DFT results

compound; space group; system; method; remark; result; measured
tetragonal cesium tin bromide; P4/mbm; ε_biax = -1.5% in the (001) plane; PBEsol; -; "strain energy 2.137 meV/atom; average in-plane normal stress (+ tensile, − compressive) -0.587 GPa"; -
monoclinic Ba₃HfP₆Zr₂; C2/m; -; HSE06; -; ΔH_f -1.30 eV/atom; -
triclinic C₁₇H₁₃F₃O₅S; P-1; -; PBEsol+D3(BJ); doubtful; average electron effective mass 6.17 m_e; -
cubic krypton; Fm-3m; pressurized to 4 GPa; rVV10; -; "optical absorption threshold at 10 per micron 8.000 eV; 589 nm reflectivity 6.469 %; index of refraction n for 589 nm light 1.682; k at 589 nm 0.000; index of refraction n for 193 nm light 1.900; k at 193 nm 0.000"; Kr (solid, Fm-3m) at ambient pressure: refractive index = 1.367 (at 589 nm, 67 K)
monoclinic C₆H₁₀Se₆; C2; pressurized to 6 GPa; revM06; -; calculated band gap E_g 3.17 eV; -
tetragonal InLuOSe₂; P4/nmm; -; PBEsol; -; "crystal density 7.594 g cm⁻³; mean distance to the closest neighbouring atom 2.452 angstrom; a 3.880 angstrom; c-axis length 13.47 angstrom; average distance from the Lu site to its 4 nearest neighbors 2.215 angstrom"; -
COTe; R3m; +2% uniaxial strain along [11-20]; r²SCAN+D3(BJ); doubtful; direction-averaged hole mass m_h (harmonic mean) 1.542 m_e; -
cubic AlCl₆Fr₂K; Fm-3m; -; HSE06; -; ΔH_f -1.93 eV/atom; -
tetragonal Ag₂Pd₅Te; I4mm; -; PBEsol; -; cell volume per atom 16.0 A^3/atom; -
rhombohedral Zn₇Zr₆; R-3m; -; r2SCAN; -; "electronic DOS in a window of about ±0.4 eV centered on the Fermi energy 0.851 states/eV per atom; modulus of rigidity (Hill average) 57.11 GPa; VRH Young's modulus 145.7 GPa; elastic tensor component C11 186.9 GPa; elastic tensor component C12 71.63 GPa; elastic tensor component C13 68.11 GPa"; -
tetragonal ordered Ta₀.₇₅Nb₀.₂₅Ru; I4/mmm; ε = +1.6% along [110], all other strain components zero; PET-MAD-S 1.6 (machine-learned potential); -; "strain energy 3.748 meV/atom; uniaxial stress (tension positive) 4.635 GPa"; -
orthorhombic tantalum digermanide; Pnma; +1% strain applied along the [100] axis; r2SCAN; -; "longest Ta bond length in the first coordination shell 2.907 angstrom; average transverse strain -0.263 %"; -
monoclinic Ga₄SnTe₇; Pc; -; HSE06; -; calculated band gap E_g 1.77 eV; -
Ti5Ga; Cmmm; -; HSE06; -; "electronic DOS in a window of about ±0.2 eV centered on the Fermi energy 0.884 states/eV per atom; modulus of rigidity (Hill average) 60.33 GPa; VRH Young's modulus 155.8 GPa; Poisson's ratio (Voigt–Reuss–Hill average) 0.291; v_L (polycrystal) 6.301 km/s; v_t (polycrystal) 3.418 km/s"; -
trigonal C₆Si₂Ta₃Zr; P3m1; -; PBEsol; -; ΔH_f 0.03 eV/atom; -
tetragonal Al₄Mn₃PdY₂; P-4m2; -; PBEsol; -; "v_t (polycrystal) 2.438 km/s; Debye temperature from elastic constants 312.5 K"; -
orthorhombic Ga₂Ta₃Zr; Fmm2; -; PBEsol; -; electronic DOS in a window of about ±0.2 eV centered on the Fermi energy 0.497 states/eV per atom; -
rhombohedral Ca₃Hf₄Sb₈Sr; R-3m; pressurized to 6 GPa; HSE06; -; calculated band gap E_g 0.00 eV; -
B2 lanthanum bismuthide; -; -; HSE06; -; "electronic DOS in a window of about ±0.2 eV centered on the Fermi energy 0.513 states/eV per atom; mean Fermi velocity ⟨v_F⟩ 4.209 10⁵ m/s"; -
tetragonal AuPdV₂; P4/mmm; -; r²SCAN+SOC; -; "electronic DOS in a window of about ±0.2 eV centered on the Fermi energy 1.000 states/eV per atom; mean Fermi velocity ⟨v_F⟩ 2.960 10⁵ m/s"; -
tetragonal AlMg₃Pd₄; P4/mmm; P4/mmm-ordered, unlike-pair fraction 33%; mBEEF; -; cell volume per atom 15.1 A^3/atom; -
orthorhombic Ag₂Au₂Sn₃; Amm2; -; LDA; doubtful: it includes the strain energy of another functional's geometry; ΔH_f 0.00 eV/atom; -
orthorhombic ordered Ba₀.₂₅Ca₀.₇₅Se; Cmmm; -; mBJ; doubtful; average electron effective mass 0.49 m_e; -
tetragonal CdMoZr₂; P4/mmm; -; WC; -; electronic DOS in a window of about ±0.2 eV centered on the Fermi energy 0.871 states/eV per atom; -
monoclinic I₅RbZn₂; C2; -; r2SCAN; -; direction-averaged hole mass m_h (harmonic mean) 1.064 m_e; -
tetragonal MgPb₄SSe₄; I4/m; -; HSE06; -; calculated band gap E_g 1.34 eV; -
monoclinic K₄NiPdS₄; C2/m; ε_biax = -2.4% in the (001) plane; HSE06; -; cell volume per atom 22.9 A^3/atom; -
orthorhombic CaIrPd; Imma; -; PET-OMat-S (machine-learned potential); -; cell volume per atom 18.6 A^3/atom; -
CsCl-type MgY; -; -; r2SCAN; -; "elastic tensor component C44 44.83 GPa; Poisson's ratio (Voigt–Reuss–Hill average) 0.247; v_L (polycrystal) 4.841 km/s; v_t (polycrystal) 2.807 km/s; Debye temperature from elastic constants 306.3 K"; C44 = 39 GPa
RbTe; Pbam; -; r2SCAN; -; cell volume per atom 40.3 A^3/atom; -
tetragonal CuPd₈; I4/mmm; -; HSE03; -; electronic DOS in a window of about ±0.2 eV centered on the Fermi energy 1.039 states/eV per atom; -
hexagonal AlIrY; P-62m; -; PBEsol; -; electronic DOS in a window of about ±0.2 eV centered on the Fermi energy 0.664 states/eV per atom; -